DFT results

ZnO (space group No. 186), interstitially incorporated lithium at the (10-10)-plane IDB* between inversion domains, defect charge of +1 | r2SCAN | Bader charge of Li (on the lowest site in the fault): 0.89 e | distance from Li to its nearest atom (on the lowest site in the fault): 2.005 Å | Bader charge of Li (far from the fault): 0.88 e | distance from Li to its nearest atom (far from the fault): 1.909 Å
Li atom inserted into amorphous ZrO2, q = +1, cell-to-cell mean | r2SCAN (remark: a learned potential made the glass) | Bader charge of Li (at the start of migration): 0.91 e | net spin moment (at the start of migration): 0 μB | distance from Li to its nearest atom (at the start of migration): 2.00 Å | strain energy of the glass (at the start of migration): 0.67 eV
Li atom inserted into amorphous AlN, q = +1, cell-to-cell mean | r2SCAN (remark: a learned potential made the glass) | Bader charge of Li (at the transition state of migration): 0.86 e | net spin moment (at the transition state of migration): 0 μB | distance from Li to its nearest atom (at the transition state of migration): 1.95 Å | strain energy of the glass (at the transition state of migration): 1.72 eV
one Li atom on free-standing graphene with a single C vacancy, at 2% biaxial tension, where it lands | r2SCAN+rVV10 | Bader charge of Li: 0.90 e | Hirshfeld moment of Li: 0.09 μB | net spin moment: 3 μB | shortest Li-C distance: 2.09 Å
Li atom inserted into amorphous SnO2, q = +1, cell-to-cell mean | r2SCAN (remark: a learned potential made the glass) | Bader charge of Li (at the start of migration): 0.90 e | net spin moment (at the start of migration): 0 μB | distance from Li to its nearest atom (at the start of migration): 1.88 Å | strain energy of the glass (at the start of migration): 0.51 eV
an extra Li atom in amorphous Sc2O3, charge +1, mean over cells | r2SCAN (remark: a learned potential made the glass) | Bader charge of Li (at the start of migration): 0.89 e | net spin moment (at the start of migration): 0 μB | distance from Li to its nearest atom (at the start of migration): 1.83 Å | strain energy of the glass (at the start of migration): 0.91 eV
an extra Li atom in organosilicate glass (SiCOH) with two methyl groups to three Si, charge +1, mean over cells | r2SCAN (remark: the glass is a bond-switching model) | Bader charge of Li (at the transition state of migration): 0.93 e | net spin moment (at the transition state of migration): 0 μB | distance from Li to its nearest atom (at the transition state of migration): 1.95 Å | strain energy of the glass (at the transition state of migration): 0.58 eV
MoSi2 (space group No. 139), lithium interstitial migration | r2SCAN | Bader charge of Li (in the lowest state): 0.72 e | magnetic moment of Li (in the lowest state): 0.0 μB | relaxation volume (in the lowest state): 10.9 Å³ | shortest Li-Si distance (in the lowest state): 2.02 Å | shortest Li-Mo distance (in the lowest state): 2.53 Å
Li atom inserted into amorphous GeO2, q = +1, cell-to-cell mean | r2SCAN (remark: a learned potential made the glass) | Bader charge of Li (at the transition state of migration): 0.95 e | net spin moment (at the transition state of migration): 0 μB | distance from Li to its nearest atom (at the transition state of migration): 2.00 Å | strain energy of the glass (at the transition state of migration): 0.46 eV
C (space group No. 227), Li interstitial at the (111) coherent twin boundary, defect charge of +1 | r2SCAN | Bader charge of Li (on the lowest site in the fault): 0.82 e | distance from Li to its nearest atom (on the lowest site in the fault): 1.718 Å | Bader charge of Li (far from the fault): 0.80 e | distance from Li to its nearest atom (far from the fault): 1.626 Å
isolated Li atom on a suspended pristine 1H-MoSe2 monolayer, at its adsorption site | r2SCAN+rVV10 | Bader charge of Li: 0.90 e | shortest Li-Se distance: 2.48 Å
Cu (space group Fm-3m), Li on Cu's site | r2SCAN | Bader charge of Li: 0.84 e | magnetic moment of Li: 0.0 μB | relaxation volume: 0.5 Å³ | shortest Li-Cu distance: 2.54 Å
an extra Li atom in amorphous Si2N2O, charge +1, mean over cells | r2SCAN (remark: a learned potential made the glass; the guest binds to a flaw of the glass in some cells) | Bader charge of Li (at the start of migration): 0.91 e | net spin moment (at the start of migration): 0 μB | distance from Li to its nearest atom (at the start of migration): 1.93 Å | strain energy of the glass (at the start of migration): 0.43 eV
extra lithium atom in a borosilicate glass with four B to 15 Si atoms, charge state +1, averaged over the lowest-energy site in each cell | r2SCAN (remark: the glass is a bond-switching model) | Bader charge of Li: 0.92 e | net spin moment: 0 μB
Ta (space group No. 229), Li replacing Ta at the peak of the γ-surface path for a 1/2[1-11] displacement on (110) | r2SCAN | Bader charge of Li (on the site nearest the fault plane): 0.82 e | distance from Li to its nearest atom (on the site nearest the fault plane): 2.801 Å | Bader charge of Li (far from the fault): 0.82 e | distance from Li to its nearest atom (far from the fault): 2.849 Å | relaxation volume (far from the fault): -3.0 Å³
Ru (space group No. 194), lithium diffusion via vacancies, on the Ru sublattice, in a pair with one Ru vacancy | r2SCAN | Bader charge of Li (in the lowest state): 0.83 e | magnetic moment of Li (in the lowest state): 0.0 μB | relaxation volume (in the lowest state): -5.0 Å³ | shortest Li-Ru distance (in the lowest state): 2.62 Å